Calculated properties

## Cs₂SrSn₂Se₄ (C2/m)
GGA-PBEsol results
softest optical mode frequency at q = 0 (negative if unstable): 28.31 1/cm

## SrMg₂Ag (Cmcm), (001) facet, 8.4 Å thick film
r²SCAN results
DOS within ~0.2 eV of EF: 0.524 states/eV per atom

## Pd₂AgSn (P4/mmm), Pd-site Zn (Zn_Pd), on 1 of 16 sublattice sites
GGA-PBEsol results
DOS within ~0.4 eV of EF: 0.457 states/eV per atom

## Cd7SnS2Se6 (P1), neutral Cd vacancy (site 5 of 7), 32-atom cell, from the pure elements
DFT-LDA results
remark: doubtful: it includes the strain energy of another functional's geometry
formation enthalpy: 1.6 eV